Computed values

r²SCAN gives HfRh6Zn5 [Cmmm] a density of 11.20 g cm⁻³, a decomposition energy ΔE_d (compound minus competing phases) of -4 meV per atom, a cohesion energy of 4.49 eV atom⁻¹ and a total DOS at the Fermi energy of 0.36 per eV per atom.

r²SCAN gives hexagonal B4 W1 Zr1 [P6/mmm, #191] a density of 9.36 g cm⁻³, a decomposition energy ΔE_d (compound minus competing phases) of 151 meV per atom, a cohesion energy of 6.97 eV atom⁻¹ and a total DOS at the Fermi energy of 0.35 per eV per atom.

r²SCAN gives orthorhombic Ga5 Ni1 Si1 Sr2 [Cmcm, #63] a density of 5.63 g cm⁻³, a decomposition energy ΔE_d (compound minus competing phases) of 49 meV per atom, a cohesion energy of 3.50 eV atom⁻¹ and a total DOS at the Fermi energy of 0.34 per eV per atom.

r²SCAN gives orthorhombic Ag2 Al1 B1 O4 [Pna21, #33] a density of 5.01 g cm⁻³, a decomposition energy ΔE_d (compound minus competing phases) of 123 meV per atom and a cohesion energy of 5.17 eV atom⁻¹.

r²SCAN predicts that trigonal Cu5 In1 O4 [P-3m1, #164] has a density of 6.59 g cm⁻³, a decomposition energy ΔE_d (compound minus competing phases) of 243 meV per atom, a cohesion energy of 3.93 eV atom⁻¹ and a total DOS at the Fermi energy of 0.32 per eV per atom.

r²SCAN predicts that NiPdO3 [Cmmm] has a density of 6.98 g cm⁻³, a cohesion energy of 4.22 eV atom⁻¹ and a total DOS at the Fermi energy of 0.23 per eV per atom.

r²SCAN gives MgCo3Zn2 [P-62m] a density of 7.22 g cm⁻³, a decomposition energy ΔE_d (compound minus competing phases) of 184 meV per atom, a cohesion energy of 3.04 eV atom⁻¹ and a total DOS at the Fermi energy of 0.76 per eV per atom.

r2SCAN+U gives monoclinic Nb1 Ni3 O6 [P21/c, #14] a density of 5.73 g cm⁻³ and a decomposition energy ΔE_d (compound minus competing phases) of 57 meV per atom.

r²SCAN gives Li2O [Fddd] a density of 1.99 g cm⁻³, a decomposition energy ΔE_d (compound minus competing phases) of 343 meV per atom and a cohesion energy of 3.64 eV atom⁻¹. Experiment gives Li2O (Fm-3m) a density of 2.01 g/cm³ (288 to 293 K) and a cohesive energy of 279 kcal/mol (298 K).

r2SCAN+rVV10 gives orthorhombic B1 H1 Mg2 O4 [Pnma, #62] a density of 2.94 g cm⁻³, a decomposition energy ΔE_d (compound minus competing phases) of 47 meV per atom and a cohesion energy of 5.52 eV atom⁻¹.

r²SCAN gives orthorhombic Au1 Ba1 Pd1 Y1 Zr1 [Cmcm, #63] a density of 7.11 g cm⁻³, a decomposition energy ΔE_d (compound minus competing phases) of 71 meV per atom, a cohesion energy of 4.50 eV atom⁻¹ and a total DOS at the Fermi energy of 0.85 per eV per atom.

r2SCAN+U+rVV10 predicts that monoclinic Cs1 Cu4 F12 Rb1 [C2, #5] has a density of 4.48 g cm⁻³ and a decomposition energy ΔE_d (compound minus competing phases) of -6 meV per atom.

r²SCAN gives monoclinic Ga1 Li2 Mn2 Te5 [P21, #4] a density of 4.51 g cm⁻³, a decomposition energy ΔE_d (compound minus competing phases) of 68 meV per atom, a cohesion energy of 3.03 eV atom⁻¹ and a total DOS at the Fermi energy of 0.30 per eV per atom.

r²SCAN gives orthorhombic B2 Be1 O4 [Cmc21, #36] a density of 3.26 g cm⁻³ and a cohesion energy of 6.53 eV atom⁻¹.

r²SCAN predicts that rhombohedral O3 Sc1 Ti1 [R-3, #148] has a density of 4.22 g cm⁻³, a decomposition energy ΔE_d (compound minus competing phases) of 57 meV per atom and a cohesion energy of 6.90 eV atom⁻¹.

r²SCAN predicts that cubic Ru8 Si7 V1 [Pm-3m, #221] has a density of 8.79 g cm⁻³, a decomposition energy ΔE_d (compound minus competing phases) of 25 meV per atom, a cohesion energy of 6.11 eV atom⁻¹ and a total DOS at the Fermi energy of 0.21 per eV per atom.

r2SCAN+rVV10 gives orthorhombic Al1 Hf6 P2 [I222, #23] a density of 11.76 g cm⁻³, a decomposition energy ΔE_d (compound minus competing phases) of -4 meV per atom, a cohesion energy of 6.54 eV atom⁻¹ and a total DOS at the Fermi energy of 0.27 per eV per atom.

r²SCAN predicts that cubic As1 Ni1 Sc1 [F-43m, #216] has a density of 6.10 g cm⁻³, a decomposition energy ΔE_d (compound minus competing phases) of 7 meV per atom and a cohesion energy of 4.93 eV atom⁻¹.

r²SCAN gives tetragonal Co1 Fe1 Mn2 [P4/mmm, #123] a density of 7.58 g cm⁻³, a decomposition energy ΔE_d (compound minus competing phases) of 149 meV per atom, a cohesion energy of 3.98 eV atom⁻¹ and a total DOS at the Fermi energy of 0.23 per eV per atom.

r²SCAN gives Co6B [Cmcm] a density of 8.64 g cm⁻³, a decomposition energy ΔE_d (compound minus competing phases) of 67 meV per atom, a cohesion energy of 4.95 eV atom⁻¹ and a total DOS at the Fermi energy of 0.85 per eV per atom.

r²SCAN gives MoRu3P2 [Pmc21] a density of 9.61 g cm⁻³, a decomposition energy ΔE_d (compound minus competing phases) of -33 meV per atom, a cohesion energy of 5.76 eV atom⁻¹ and a total DOS at the Fermi energy of 0.34 per eV per atom.

r²SCAN predicts that Bi2O3 [R32] has a density of 8.65 g cm⁻³, a decomposition energy ΔE_d (compound minus competing phases) of 195 meV per atom and a cohesion energy of 3.71 eV atom⁻¹. Experiment gives Bi2O3 (P21/c) a cohesive energy of 1735.6 kJ/mol (298 K, enthalpy of atomisation at 298.15 K). Experiment gives Bi2O3 (bismite, P21/c) a density of 9 g/cm³.

r²SCAN predicts that Ta3N4 [I-43d] has a density of 10.02 g cm⁻³, a cohesion energy of 7.00 eV atom⁻¹ and a total DOS at the Fermi energy of 0.674 per eV per atom.

r²SCAN gives trigonal Mg5 O6 Ti1 [P31m, #157] (spin-paired calculation) a density of 3.92 g cm⁻³ and a cohesion energy of 5.41 eV atom⁻¹.